ZrIBr (space group Pnma)
functional: hybrid DFT (HSE06)
calculated electronic band gap: 0.92 eV

W2Ir3B5 (space group Immm), no spin
functional: DFT (r2SCAN)
ρ_calc: 15.95 g cm⁻³
atomization energy per atom: 6.72 eV per atom
N(EF): 0.53 per eV per atom

kalsilite (KAlSiO4) (space group P63)
functional: DD-r2SCANH
calculated electronic band gap: 8.91 eV

Hg3AsTe4Cl (space group P63mc)
functional: r2SCAN+rVV10
total magnetic moment per atom: 0.00 μB per atom

CsYS2 (space group P63/mmc)
functional: DD-r2SCANH with spin-orbit coupling
calculated electronic band gap: 3.84 eV

AuRhO2 (space group R-3m)
functional: hybrid DFT (HSE06)
calculated direct gap Eg^dir: 2.55 eV

SrN2 (space group I4/mmm)
functional: DFT (PBE)
ρ_calc: 4.13 g cm⁻³
decomposition energy ΔEd (compound minus competing phases): 10 meV atom⁻¹
atomization energy per atom: 4.53 eV per atom
N(EF): 0.51 per eV per atom

ThVS3 (space group Pnma)
functional: DFT (r2SCAN)
V/N: 20.5 A^3/atom